Computed values

Compound; Symmetry; System; Method; Conduction band minimum below the vacuum level [eV]
BaMnFeF7; P21/c; (10-2) surface, ending in F over F, F and F, from the bulk band edges; HSE06; 4.31
CrSc₂F₈(221) slab; C2/m; top layer F (out of ScF), then CrF (out of CrF₂) and 2 F, from the bulk band edges; r2SCAN+U; 2.95